DFT results

Task: estimate the DFT-r2SCAN result for Ca3PdBi2 (Pnma).
Answer: magnetic moment 0.00 μB per atom

Task: estimate the r2SCAN+rVV10 result for Ba₂GeSe₄ (Ama2, No. 40).
Answer: magnetic moment 0.00 μB per atom

Task: estimate the DFT-r2SCAN result for Co₄GeB (Pnma, No. 62) (remark: the magnetic order is undecided).
Answer: magnetic moment 0.00 μB per atom

Q: What does DFT-r2SCAN give for Co₂Y₂Ge₂C (C2/m, No. 12)?
A: The magnetic moment is 0.00 μB per atom.

Q: What does DFT-HSE06 give for Zn₄Cr₃SbP₈O₂₈ (P1, No. 1) (remark: the magnetic order is undecided)?
A: The magnetic moment is 0.11 μB per atom.

Q: What does DFT-r2SCAN give for Ga₃Co₂Ti₃ (P6̄2m, No. 189)?
A: The magnetic moment is 0.00 μB per atom.

Task: estimate the r2SCAN+rVV10 result for NdHBr2 (P63/mmc) (remark: 4f moments left out).
Answer: magnetic moment 0.00 μB per atom

Q: What does DFT-r2SCAN give for Zn₅Hf₃ (Cmcm, No. 63)?
A: The magnetic moment is 0.00 μB per atom.